Simulation summary

PBEsol on HSE06 geometries gives C on P's site next to C on P's site in zinc-blende InP (F-43m) (charge +1, spin 1/2, about Cs symmetry, nucleus: P with 4 In at 2.54 to 2.61 Å, 4.88 Å from the atom with the most spin, mean of 2 alike) (remark: this charge is never the stable one; the isotropic part lacks core polarization; in a test radical the isotropic part was over 25% off the all-electron value) an isotropic ³¹P hyperfine coupling a of 89.0 MHz and an axial ³¹P hyperfine coupling b (A∥ = a + 2b) of 8.58 MHz.
HSE06 ΔSCF on r2SCAN+rVV10 geometries predicts that a surface O atom (bonded to H and Hf, and to Ge of the adsorbate; 0.2 Å above the adsorbate-free surface's top heavy atom) beside intact adsorbed GeCl4 on (-111)-oriented monoclinic HfO2 after surface hydroxylation (2.3 × 10¹⁴ terminal and 2.3 × 10¹⁴ bridging OH groups/cm²) (surface concentration Γ = 0.76 nm⁻²) (remark: its lab check passed, but had no case like this; at best metastable, as a reacted form is lower) has a core-level O 1s binding energy (from the vacuum level of the adsorbate-free surface, calibrated to one measured line) of 537.30 eV and a core-level O 1s binding-energy shift (relative to the substrate's own line) of 2.10 eV.
ωB97M-V/SMD//B3LYP-D4 predicts that the SiF3-NHSi(OH)3 + H3PO4 reaction in water (Si–N bond breaking, silicon nitride cluster model) (with 3 extra explicit water molecules and 1 M etchant, via an associative route) (remark: this method missed its lab check; another path, with a much lower barrier, may be taken instead; ωB97M-V's Si-N barriers are far below those from measured etch rates) has a gas-phase electronic part of the Gibbs energy barrier at 25 °C of 17.4 kJ/mol, a continuum solvation part of the Gibbs energy barrier at 25 °C of 34.3 kJ/mol, a zero-point part of the Gibbs energy barrier at 25 °C of -12.5 kJ/mol, a thermal enthalpy part of the Gibbs energy barrier at 25 °C of 1.8 kJ/mol and an entropic (-TΔS) part of the Gibbs energy barrier at 25 °C of -6.6 kJ/mol.
RPBE gives a single W adatom on Ir(110) (remark: the same calculation in r2SCAN+rVV10 missed its lab check on barriers) a hopping diffusion barrier in the second easiest direction of 1.842 eV and a barrier for exchange with a surface atom of 0.779 eV.
DD-r2SCAN predicts that O-site N complexed with Si-site Hf (N(O)–Hf(Si)) in alpha-quartz SiO2 (P3221) (lowest formation energy configuration for each q) (remark: not checked against measurements) has a relaxation volume (charge +1, Fermi level at the valence band top) of 14.2 Å³ and a relaxation volume (charge +1, Fermi level at the conduction band bottom) of 34.9 Å³.
DFT (r2SCAN) gives Al-site Tc (Tc(Al)) in alpha-Al2O3 (R-3c) (total spin moment of 2 μB in the 0 charge state and 1 μB in the -1 charge state) (remark: such barriers missed their lab check, and real ones can be far lower) a classical capture barrier from the configuration-coordinate curves (electron capture at charge 0) of 0.43 eV and a Marcus capture barrier (electron capture at charge 0) of 0.42 eV.
r2SCAN+rVV10 gives the reaction C5H5* → C5H4* + H* (ligand's decomposition on a metal; following CpH → C5H5* + H) on bare W(110) (1.13 nm² cell) an activation barrier of 0.95 eV and a reverse barrier of 1.06 eV.
r2SCAN on HSE06 geometries predicts that Ga-site K (K(Ga)) in β-Ga2O3 (charge -1, spin 1/2, on the Ga site with 6 O at a mean 2.00 Å, about C1 symmetry, nucleus: O with 3 Ga at 1.85 to 1.97 Å, 2.5 Å from the atom with the most spin) (remark: this charge is never the stable one) has a quadrupole coupling eQVzz/h of ¹⁷O of 2.73 MHz and a net spin on the atom (in its Voronoi cell) of 0.158 electrons.
r2SCAN on r2SCAN+rVV10 geometries predicts that the reaction Te-O + NH3 → Te-NH2 + H-O of one molecule with one Te-O bond in glassy TeO2 (arithmetic mean across 3 typical bonds) (remark: the same calculation in r2SCAN+rVV10 missed its lab check on reaction energies; a learned potential made the glass; many such bonds gave no path; at some sites the attacked bond doesn't fully break; at some sites the search may have missed a lower form) has a reaction energy (from the free gas and the empty glass, negative if favourable) of 1.39 eV.
hybrid DFT (HSE06) gives Ga-site Zn complexed with Ga-site Sc (Zn(Ga)–Sc(Ga)) in GaN (charge 0, spin 1/2, about Cs symmetry, nucleus: Sc with 4 N at 2.06 Å, part of the defect, 5.05 Å from the atom with the most spin) (remark: transition-metal guests' couplings missed their lab check) a principal ⁴⁵Sc hyperfine value (smallest in size) of 8.53 MHz, a principal ⁴⁵Sc hyperfine value (middle in size) of 8.87 MHz, a principal ⁴⁵Sc hyperfine value (largest in size) of 16.9 MHz and a core-polarization part of the isotropic ⁴⁵Sc hyperfine coupling of -1.07 MHz.
PBEsol on r2SCAN geometries predicts that K in solid solution in NbSi2 (P6222) (Δμi ≤ 0 and vacancy E_f ≥ 0 as the only bounds on the rich limits, no limits from other compounds) (remark: the same calculation in r2SCAN missed its lab check) has an equilibrium activation energy of diffusion by Si vacancies, from its most stable site (Nb-rich) of 2.08 eV and an equilibrium activation energy of diffusion by Si vacancies, from its most stable site (Si-rich) of 4.50 eV.
DFT-PBEsol gives the band of the twist of GeH2 bonded to two Ge (one mode per cell) at the reacting site after the step Ge2H6(g) → Ge2H5* + H* (at the two atoms of one dimer (bare Si and bare Ge)) on clean Si(001)-2×1 (2.4 nm² cell) (remark: the product may have lower forms) a harmonic wavenumber of 584 cm-1.
rev-vdW-DF2 gives the band of the symmetric Mo-Si stretch of SiH bonded to four Mo (one mode per cell) at the reacting site after the step SiH3* → SiH2* + H* (earlier: SiH4 dissociates at its bond to H) on bare Mo(110) (1.1 nm² cell) (remark: not checked against measurements; the product may have lower forms) an infrared intensity (per cell, field normal to the surface) of 1.4 km/mol.
DFT (r2SCAN) gives an O atom (bonded to 1 Ga and 3 Zn; 3.58 Å from the defect) at an O vacancy (charge +2; the missing O was bonded to 1 Ga and 3 Zn; nearest metals Ga at 2.1 Å, Zn at 2.4 Å, Zn at 2.4 Å, Zn at 2.6 Å and Zn at 3.3 Å) in amorphous Ga-Zn oxide (Ga:Zn = 1:2) (remark: such values missed their lab check; a learned potential made the glass; includes a lasting rearrangement of the glass) a quadrupole coupling C_Q of ¹⁷O of 2.85 MHz and a field-gradient asymmetry η of 0.68.
hybrid DFT (HSE06) gives a missing nitrogen atom with 2 added fluorine atoms near the GaN(1-100)/SiO2 interface (depth in GaN = 0.5 Å, relative to interface 1) (remark: one site in one model; a metastable level; its depth differs with its charge; this method missed its lab check) a transition level above valence band of GaN (0/-1) of 2.45 eV.
PBEsol on HSE06 geometries predicts that Ti-site Co (Co(Ti)) in anatase TiO2 (charge -2, spin 3/2, about C2 symmetry, nucleus: Co with 6 O at 2.02 to 2.13 Å, part of the defect and with the most spin) (remark: another electronic state than HSE06's) has a net spin on the atom (in its Voronoi cell) of 2.580 electrons.